First-principles data

compound & symmetry & system & functional & remark & result \\
\hline
nickel disilicide & #225 & fluorite structure, uniaxial tension along [100], all other stress components relaxed & RPBE & past the first instability in r2SCAN & true axial stress σ$_t$ under 70% tensile strain 25.9 GPa \\
cubic zinc-blende AlN with 12.5% of the cations substituted by Li and 12.5% by Ta & - & zero pressure, one Al$_{36}$Li$_6$Ta$_6$N$_{48}$ SQS & r2SCAN+rVV10 & not checked against measurements & energy above the wurtzite phase -10.1 meV per formula unit \\
bromellite (beryllium oxide) & - & substitutional rhodium on the beryllium site & DD-RSH-CAM & less sure for a partly filled d or f shell; the carriers may be the host's own; a charge may not be stable; the host's gap may be too wide & (3+/2+) triple donor level above the valence band 1.13 eV; (3+/2+) triple donor level below the conduction band 10.53 eV \\
decomposition of Ti(CH$_3$)Cl$_3$* to Ti(CH$_3$)Cl$_2$* + Cl* over aluminum-terminated Al$_3$Ti(110) with preadsorbed hydrogen (17.1 atoms/nm²) & - & supercell area of 1.4 nm² & harmonic transition-state theory on rev-vdW-DF2 & this method missed its lab check on clean surfaces' barriers; the search may have missed a lower arrangement of the layer; may be too fast, as any rise to the separated fragments isn't counted & log10(k$_f$/s⁻¹) at 200 °C 10.9; log10(k$_f$/s⁻¹) at 300 °C 11.2; log10(k$_f$/s⁻¹) at 400 °C 11.3 \\
aluminum nitride & #186 & ordered alloy with B substituting for 1 of 8 Al atoms, wurtzite phase, neutral Al$_7$BN$_8$ cell with P3m1 symmetry, sheared on the (10$\bar{1}$0) plane in the [$\bar{1}$2$\bar{1}$0] direction, all other stresses relaxed to zero & r²SCAN & the structure may change to another form before the highest stress & ε$_⊥$ (normal to the slip plane) at shear strain γ = 16.5% 2.6 %; ε$_⊥$ (normal to the slip plane) at shear strain γ = 20% 3.4 %; ε$_⊥$ (normal to the slip plane) at shear strain γ = 23.5% 4.2 % \\
short-circuited Ta(110)/Hf$_{0.5}$Zr$_{0.5}$O$_2$(001)/Ta(110) capacitor with a polar Pca2_1 film & - & 8 cation planes thick, ordered alloy, bcc Ta strained to fit the film, abrupt single-domain model, polarization counted from cubic fluorite, polarized from bottom to top, with one O moved from the film's outermost layer into the electrode at the top interface, one per 79 Å², neutral cell & PBEsol with a finer k-mesh on r2SCAN+rVV10 geometries & the same calculation in r2SCAN+rVV10 missed its lab check & energy cost of moving the O atom from the film into the electrode 0.91 eV \\
the reaction Rh(C2H4)2(Cp)* + O* → Rh(C2H4)2* + cyclo[CH(O)CHCHCHCH]* on Rh(111) precovered with 10.2 O per nm² & - & 1.57 nm² cell & RPBE//rev-vdW-DF2 & includes a transfer of charge that depends on the cell, and is probably overstated; only an estimate, as no saddle converged & transition-state energy relative to the separately adsorbed reactants 1.66 eV \\
SiH3SiHSiH3 adsorbed on Si-terminated CoSi2(111) precovered with 2.7 Me-amd per nm² & - & 1.49 nm² cell, Me-amd: N,N'-dimethylacetamidinate & rev-vdW-DF2 & this method missed its lab check on clean surfaces; the layer has a lower arrangement that the search missed & formation energy referenced to gas-phase SiH$_4$ and H$_2$ -0.43 eV \\
bulk LaF3 & P-3c1 & etch reaction LaF3(s) + 3 Hdmae(g) → La(dmae)3(g) + 3 HF(g) (dmae = 2-dimethylaminoethoxide) & rev-vdW-DF2//r2SCAN+rVV10 & only r2SCAN+rVV10 has a lab check's verdict & net reaction energy per atom removed 4.55 eV \\
CH$_2$CH* → CH$_2$* + CH* on Ir(100) & - & - & harmonic transition-state theory on r2SCAN+rVV10//rev-vdW-DF2 & the same calculation in rev-vdW-DF2 missed its lab check on barriers & log10(k$_f$/s⁻¹) at 200 °C 3.6; log10(k$_f$/s⁻¹) at 300 °C 5.3; log10(k$_f$/s⁻¹) at 400 °C 6.4; log10 of the reverse rate constant in s⁻¹ at 300 °C, per site at unit coverages 0.9 \\
slab model of the orthorhombic Pca21 HfO$_2$ (001) surface (free-standing, 7 cation layers) & - & polar axis along c, clean surfaces, labeled by the as-cut polarization & r2SCAN+rVV10 & not checked against measurements; the film left that phase as it relaxed, and what it became depends on the search & surface excess stress per side of the slab, parallel to the 5.01 Å cell axis (negative if compressive) 0.44 N/m; excess shear stress abs(σ$_{12}$) per slab surface (axis 1 along the 5.01 Å lattice vector) 0.04 N/m \\
low-cristobalite SiO$_2$(101) (single-silanol coverage: 4.9 nm⁻²) & - & band of the rock of CH3 bonded to N (the highest in wavenumber of 3 such; 3 modes per cell) at the reacting site after the step Hf-O-H* + Hf(NMe2)4 → Hf-O-Hf(NMe2)3* + HNMe2 (earlier: HfCl4 binds at O-H and loses Cl as HCl, then H2O replaces the grafted group's Cl with OH, releasing HCl (three times)), 1.6 nm² surface cell & rev-vdW-DF2 & such values missed their lab check in r2SCAN+rVV10; the product may have lower forms & harmonic freq. (intensity-weighted avg.) 1242 cm^-1 \\
reaction of ScBr$_2$I with HI to form ScBrI$_2$ and HBr in the gas phase & - & - & ωB97X-D3(BJ) & - & Sc–I internuclear separation for the new bond in the first-listed product 2.60 Å; Mayer bond order between the newly bonded Sc and I atoms in the first product 1.19; partial atomic charge (Hirshfeld) on Sc in product 1 0.51 e; length of the new hydrogen–bromine bond in the second reaction product 1.42 Å; MBO of the newly formed H–Br bond in product 2 0.99 \\
low-density amorphous InGaZnO$_4$ (5.24 g/cm³) & - & O atom (neighbours Ga at 1.92 Å (which has 4 O), In at 2.16 Å (4 O), In at 2.37 Å (6 O), Zn at 2.37 Å (4 O); 2.19 Å from the defect) at an O vacancy (charge +2; the missing O was bonded to 1 In and 2 Ga; nearest metals Ga at 1.9 Å, Ga at 2.0 Å, In at 2.6 Å, In at 3.0 Å and Zn at 3.5 Å), spectral broadening 1 eV, measured ZnO peak used as the energy calibration standard & r2SCAN with a full core hole & such values missed their lab check; a learned potential made the glass & O K-edge absorption onset at a cross section of 0.25 Mb 531.48 eV; normalized first moment of the O K-edge XAS spectrum over 528–548 eV 537.93 eV; O K-edge XAS peak position (1st of 2 peaks) 532.8 eV; photon energy of O K-edge absorption peak 2 of 2 540.9 eV \\
[Ca(C$_5$H$_7$O$_2$)(OH)(H$_2$O)$_3$] in aqueous solution & - & octahedral, singlet, ligand bound by 2 carbonyl O; ligand, in any protonation state: acetylacetonate & B3LYP-D4/C-PCM with 12 explicit outer waters & - & mean Ca–O bond length to the ligand's carbonyl group 2.325 Å; mean Ca–O(hydroxo) distance 2.282 Å; average calcium–water bond length 2.429 Å; number of hydrogen bonds donated to outer-sphere water molecules 6; hydrogen-bond number N$_{HB}$ (donor: outer waters, acceptor: solute) 6 \\
alpha-alumina & #167 & substitutional rhodium on the aluminum site, charge -2, spin 1, about C3 symmetry, nucleus: Al with 6 O at 1.78 to 2.00 Å, 3.59 Å from the atom with the most spin, mean of 3 alike & PBEsol on HSE06 geometries & - & quadrupole coupling constant C$_Q$(²⁷Al) -6.27 MHz; site spin magnetisation (Voronoi-cell integration) 0.002 electrons \\